First-principles data

## C$_2$H$_4$ adsorbate on Pt(111)
r²SCAN+rVV10//rev-vdW-DF2 results
remark: the same calculation in rev-vdW-DF2 missed its lab check
adsorption energy E$_{ads}$ (negative = bound): -1.76 eV
E$_f$ (vs. CH$_4$(g), H$_2$(g)): 0.85 eV

## HCl on clean Ni(100), molecularly adsorbed at 1.04 per nm²
vdW-DF2 results
remark: the same calculation in r2SCAN+rVV10 missed its lab check; at best metastable, as a reacted form is lower in r2SCAN+rVV10
adsorption energy (negative if bound): -0.19 eV

## acetylacetone (enol) adsorbed on a free monolayer of MoS2, molecularly adsorbed at 0.72 per nm²
RPA+rSE@PBEsol//r²SCAN+rVV10 results
remark: not checked against measurements
adsorption energy (negative if bound): -0.52 eV

## Al(CH$_3$)$_3$ adsorbed on the CH$_2$CHCH$_2$-precovered (3.2 nm⁻²), Al/Ni-terminated NiAl(110) surface, cell cross-section 0.94 nm^2
rev-vdW-DF2 results
remark: this method missed its lab check on clean surfaces
adsorption energy E$_{ads}$ (negative = bound): -0.61 eV

## OH adsorbed on bare bixbyite Y2O3(111), coverage 0.52 per nm², intact
rev-vdW-DF2//r²SCAN+rVV10 results
remark: not checked against measurements
adsorption energy (negative if bound): -2.60 eV

## ZnEt2 adsorbed on bare α-Al2O3(0001), molecularly adsorbed at 0.73 per nm²
rev-vdW-DF2//r²SCAN+rVV10 results
remark: not checked against measurements; at best metastable, as a reacted form is lower in r2SCAN+rVV10
adsorption energy (negative if bound): -1.74 eV

## Si2H6 adsorbed on hydroxylated rutile SnO2(110), with 4.7 terminal OH and 4.7 bridging OH per nm², coverage 0.78 per nm², intact
RPBE-D3//r²SCAN+rVV10 results
remark: not checked against measurements; depends on the slab's thickness; at best metastable, as a reacted form is lower in r2SCAN+rVV10
adsorption energy (negative if bound): -0.35 eV

## C$_2$H$_4$ on clean Rh(111), molecularly adsorbed at 1.01 per nm²
RPBE results
remark: the same calculation in r2SCAN+rVV10 missed its lab check
adsorption energy (negative if bound): -0.57 eV